Task: estimate the RPBE on rescaled r²SCAN geometries result for H trapped at a vacancy of Ti in TiAl (space group P4/mmm) (H next to 3 Ti and 2 Al, including the vacancy's formation, H taken from H2 gas, removed Ti referred to the pure element) (remark: not checked against measurements; run without spin, though r2SCAN would give the crystal moments).
Answer: solution energy (without zero-point energy) 1.68 eV and solution energy (with zero-point energy from r2SCAN) 1.71 eV

Q: What does transition-state theory on optB88-vdW//r²SCAN+rVV10 give for the reaction [C5H7O2]* + MoOF4 → F* + [C5H7O2]MoOF3* at a full inhibitor layer of acetylacetone (enol) (bound by Hacac → C5H7O2* + ½ H2; 2.7 per nm²) on clean W(110) (1.48 nm² cell, gas at 10 Pa) (remark: not checked against measurements; an unconfirmed saddle; the adsorbed precursor is ionized, so this holds only at about one per cell; the product can fall back, so it assumes a further step that takes 1 s; with estimated vibrations)?
A: The log10 of the net rate per site in s⁻¹, ignoring competing reactions (250 °C) is -13.0, the log10 of the net rate per site in s⁻¹, ignoring competing reactions (400 °C) is -13.2 and the log10 of the net rate per site in s⁻¹, ignoring competing reactions (550 °C) is -13.2.

Task: estimate the optB88-vdW//rev-vdW-DF2 result for the reaction NO* → N* + O* on N-terminated ε-TaN(10-11) (remark: the same calculation in rev-vdW-DF2 missed its lab check).
Answer: activation barrier from the adsorbed reactant 0.24 eV

Q: What does ωB97M-V//ωB97X-D3(BJ) give for the gas-phase dissociation MoO2Cl2(NMe3)⁺ (in loosely held pieces) → MoO2Cl2⁺ + NMe3 (remark: not checked against measurements)?
A: The dissociation energy at 0 K is 4.32 eV.

Task: estimate the DD-r²SCAN result for Cu_{Ga} in wurtzite GaN (net spin 3 μB at charge +1 and 2 μB at charge 0).
Answer: mass-weighted displacement ΔQ between the charge states (+1/0) 1.18 amu^½ Å and largest displacement of an atom between the charge states (+1/0) 0.07 Å

Q: What does B2GP-PLYP-D3(BJ)//ωB97X-D3(BJ) give for the reaction CHF=CH(g) → C₂H₂(g) + F(g) (parent molecule: 2-fluorovinyl radical) (remark: not checked against measurements)?
A: The bond dissociation energy at 0 K is 1.86 eV.

Q: What does transition-state theory on PBE0-D3(BJ) with Lindemann falloff give for the gas-phase reaction Al(CH3CH(CH2)CH3)2(acac) → AlH(CH3CH(CH2)CH3)(acac) + CH3C(CH2)CH3 (acac: acetylacetonate) (remark: the same calculation in ωB97M-V missed its lab check on main-group rates)?
A: The log10 of the rate constant in s⁻¹ (300 °C, in 100 Pa of N2) is -4.4.

Q: What does RPBE on rescaled r²SCAN geometries give for NiSi (space group Pnma, orthorhombic) (remark: not checked against measurements)?
A: The bulk ballistic conductance per area at 300 K (along [010]) is 0.563 ×10¹⁵ S/m².

Task: estimate the DFT (LDA) result for anatase-structured TiO₂–GeO₂ ordered as a (001) superlattice (1 and 1 cation planes in turn, stress-free, space group I-4m2, the ideal anatase cell's axes a ≤ b, single domain at 0 K and fixed strain) (remark: the same calculation in r2SCAN+rVV10 missed its lab check).
Answer: permittivity between fields of ±1 MV/cm (normal to the layers) 12.7, polarization induced by 1 MV/cm (normal to the layers) 1.04 μC/cm² and energy density stored at 1 MV/cm (normal to the layers) 0.52 J/cm³

Q: What does hybrid DFT (HSE06) give for Cu_{Ga} in monoclinic Ga₂O₃ (charge +1, spin 3/2, on the Ga site with 6 O at a mean 2.00 Å, about Cs symmetry, nucleus: Ga with 4 O at 1.82 to 1.89 Å, 3.4 Å from the atom with the most spin, mean of 2 alike) (remark: the isotropic part lacks core polarization)?
A: The isotropic ⁶⁹Ga hyperfine coupling a is -15.9 MHz and the axial ⁶⁹Ga hyperfine coupling b (A∥ = a + 2b) is 0.61 MHz.

Task: estimate the ωB97M-V//ωB97X-D3(BJ) result for the ligand-exchange pathway from WCl₅ + Si₂H₆ to WHCl₄ + SiH₃SiH₂Cl in the gas phase.
Answer: Eckart tunneling factor at the highest transition state (100 °C) 1, Eckart tunneling factor at the highest transition state (200 °C) 1, Eckart tunneling factor at the highest transition state (300 °C) 1 and Eckart tunneling factor at the highest transition state (400 °C) 1

Task: estimate the r²SCAN+rVV10 result for ZrCp(NMe2)3 adsorbed on amorphous InGaZnO4 with 6.9 OH per nm² (coverage 0.86 per nm², intact) (remark: not checked against measurements; one small patch, and a learned potential made the glass; the surface is metastable, as it has a lower form; at best metastable, as a reacted form is lower in r2SCAN+rVV10).
Answer: adsorption energy (negative if bound) -1.71 eV